DFT results

Q: What does GFN1-xTB (tight binding) give for tetragonal GeSi9 [No. 119] (ε_[100] = +0.8%, uniaxial)?
A: The V/N is 22.3 Å³/atom.

Q: What does HSE06 give for rhombohedral Cr2Se3 (chromium(III) selenide) [No. 148]?
A: The net magnetization is 0.00 μ_B/atom.

Q: What does r2SCAN give for rhombohedral MoNb2Zr2C5 [No. 166]?
A: The electronic DOS in a window of about ±0.2 eV centered on the Fermi energy is 0.320 states/eV per atom.

Task: estimate the PBE result for orthorhombic SnSiO4 [No. 65] (ε_[001] = +1%, uniaxial).
Answer: lowest Γ-point phonon frequency excluding acoustic modes (imaginary reported as negative) 145.3 cm^-1 and direction-averaged optical dielectric constant 4.188

Q: What does PBE give for orthorhombic AlInAsSb [No. 25] (biaxial ε∥ = +1.5%, (100) plane)?
A: The V/N is 30.3 Å³/atom.

Task: estimate the PBE result for monoclinic CoFeB [No. 8] (ε_[010] = +1.6%, uniaxial).
Answer: net magnetization 0.99 μ_B/atom

Q: What does PBEsol give for orthorhombic TlCl (thallium chloride) [No. 63] (biaxial ε∥ = +0.5%, (100) plane)?
A: The calculated minimum vertical band gap is 2.161 eV.
Measurements on unstrained TlCl (CsCl structure, Pm-3m) find a smallest direct gap of 3.41 eV (4.2 K, X6+ to X6-).

Q: What does PBE give for orthorhombic HfSiO4 (hafnium silicate) [No. 65] (biaxial ε∥ = -3%, (001) plane)?
A: The lowest Γ-point phonon frequency excluding acoustic modes (imaginary reported as negative) is 110.2 cm^-1.